According to r2SCAN meta-GGA, FeIr₂Rh (space group I-4m2, tetragonal) has an electronic density of states near the Fermi level (within about 0.2 eV) of 0.712 states/eV per atom, an average Fermi velocity of 3.972 10⁵ m/s, a spin polarisation near the Fermi level of 5.57 % and a max. atomic spin moment ms of 3.225 Bohr magnetons.
According to optPBE-vdW, the (101) surface of WMo9 (space group P4/mmm) (9.2 Å film) (remark: doubtful) has an electronic density of states near the Fermi level (within about 0.2 eV) of 0.828 states/eV per atom.
At the DFT (PBEsol) level, the (110) surface of RhCo (space group I41/amd) (5.1 Å film) shows an electronic density of states near the Fermi level (within about 0.2 eV) of 1.653 states/eV per atom and a max. atomic spin moment ms of 2.013 Bohr magnetons.
At the DFT (PBEsol) level, Sr3Al2SnGe (space group Imm2) shows an electronic density of states near the Fermi level (within about 0.2 eV) of 0.303 states/eV per atom, an isotropic shear modulus μ (Hill approximation) of 28.81 GPa, an E_Hill of 70.11 GPa, a ν_VRH of 0.217, a longitudinal acoustic velocity (polycrystalline average) of 4.391 km s⁻¹ and an aggregate shear-wave velocity VS of 2.641 km s⁻¹.
At the r2SCAN+SOC level, the (110) face of Ta₃Ag₂ (space group I4/mmm, tetragonal) (4.7 Å thin film) (remark: doubtful) shows an electronic density of states near the Fermi level (within about 0.2 eV) of 0.693 states/eV per atom.
According to r2SCAN meta-GGA, TiTaW₂ (space group F-43m, cubic) has an electronic density of states near the Fermi level (within about 0.2 eV) of 1.086 states/eV per atom and an average Fermi velocity of 5.311 10⁵ m/s.
At the WC level, the (0001) face of Rh₃Ga₂Al₂ (space group R-3m, rhombohedral) (13.5 Å thin film) shows an electronic density of states near the Fermi level (within about 0.2 eV) of 0.502 states/eV per atom.
At the r2SCAN+SOC level, HfZr₂N (space group Cmc2₁, orthorhombic) shows an electronic density of states near the Fermi level (within about 0.2 eV) of 0.586 states/eV per atom.
At the DFT-LDA level, the (010) face of RuNi₅Al₆ (space group Cmmm, orthorhombic) (12.3 Å thin film) shows an electronic density of states near the Fermi level (within about 0.2 eV) of 0.514 states/eV per atom.
At the r2SCAN meta-GGA level, the (10-11) face of RhPt₄ (space group R-3m, rhombohedral) (7.1 Å thin film) shows an electronic density of states near the Fermi level (within about 0.2 eV) of 1.550 states/eV per atom.
At the DFT (PBEsol) level, the (100) face of ZrCuGa (space group Pnma, orthorhombic) (6.5 Å thin film) shows an electronic density of states near the Fermi level (within about 0.2 eV) of 1.053 states/eV per atom.
According to HSE06 hybrid DFT, Y₂SiSe (space group R-3m, rhombohedral) has an electronic density of states near the Fermi level (within about 0.2 eV) of 0.132 states/eV per atom.